At the r²SCAN level, Ru3Pd2Ge2Si3 in Cmmm shows a near-Fermi-level density of states (DOS, window half-width ≈ 0.2 eV) of 0.286 states/eV per atom.

At the PET-OMAD-S (machine-learned potential) level, Ge5PbSi4 in I-4m2 (remark: without LO-TO splitting) shows a highest phonon wavenumber at q = 0 (without LO–TO splitting) of 386 cm-1.

At the PBEsol level, Nb2TiVSe8 (niobium titanium vanadium selenide) in C2/m shows a lattice parameter along the a axis of 11.20 Å, a cell length b of 6.825 Å, a unit-cell parameter c of 6.406 Å, a volumetric mass density of 6.217 g/cm³, an average nearest-neighbor distance of 2.508 Å and a conventional unit cell angle β of 90.60 degrees.

At the PBE level, Fe3Ni4Hg intermetallic in Pmmm ((001) in-plane biaxial strain of -0.8%) shows a lattice parameter along the a axis of 3.618 Å, a cell length b of 3.694 Å, a unit-cell parameter c of 7.431 Å, a volumetric mass density of 10.08 g/cm³, an average nearest-neighbor distance of 2.507 Å and a shortest Fe–neighbor distance in the first coordination shell of 2.467 Å.

At the r²SCAN level, Al2Ga6Se7Te in P3m1 (2 GPa) shows a computed electronic band gap of 0.67 eV.

At the r2SCAN+D4 level, Ca2IN in R-3m shows a computed Eg (direct) of 2.783 eV.

According to rigid-ion Morse (force field), GeMg2O6Ti in R3 ((0001) in-plane biaxial strain of +0.8%) has an average volume per atom of 10.4 Å³/atom.

At the r²SCAN level, an ultrathin sheet of Br2CrMnS2 shows a net spin moment of 1.17 μ_B/atom.

At the PBEsol level, Al2PSb in P-4m2 (shear strain of +3.6% between the [110] and [001] directions) shows an E_strain of 4.430 meV/atom and a shear stress component of 1.607 GPa.

At the PBE+D3(BJ) level, Bi2Te3-type indium sesquitelluride in R-3m (ε_biax = +2.4% in the (0001) plane, all other strains zero) shows a near-Fermi-level density of states (DOS, window half-width ≈ 0.2 eV) of 0.283 states/eV per atom, an E_strain of 10.93 meV/atom and a direction-averaged in-plane stress σip (positive for tension) of 2.301 GPa.

According to LAK, PbZrO3 in Amm2 (-1.6% biaxial strain in the (001) plane) has a hole effective mass (harmonic mean over directions) of 0.634 m₀, an E_strain of 6.937 meV/atom and a direction-averaged in-plane stress σip (positive for tension) of -4.429 GPa.

According to PET-OMAD-S (machine-learned potential), ClCsI2Sn in Pmmm has an average volume per atom of 40.5 Å³/atom.

At the PBE level, delta-niobium(III) nitride (7.5 GPa) shows a lattice parameter along the a axis of 4.389 Å, a volumetric mass density of 8.402 g/cm³, an average nearest-neighbor distance of 2.194 Å, a shortest N–neighbor distance in the first coordination shell of 2.194 Å, a maximum first-shell bond length around nitrogen of 2.194 Å and a volumetric strain of -2.291 %. Measurements on NbN (NaCl type, Fm-3m) at ambient pressure find a = 4.394 Å (298 K). Measurements on NbN (fcc, Fm-3m) at ambient pressure find a density of 8.4 g/cm³ (298 K).

According to PET-OMAD-S (machine-learned potential), HfMg4N8Si2Sn in P1 has a lowest zone-center optical phonon frequency (negative if imaginary) of 140.7 cm-1.

At the PBE level, Sn2Ge3 in R-3m (+1.6% biaxial strain in the (0001) plane) shows a near-Fermi-level density of states (DOS, window half-width ≈ 0.2 eV) of 0.084 states/eV per atom, an E_strain of 4.605 meV/atom and a direction-averaged in-plane stress σip (positive for tension) of 1.650 GPa.

At the PBE level, In2AuAlSb4 (indium gold aluminum antimonide) in P-4m2 shows an average volume per atom of 33.1 Å³/atom.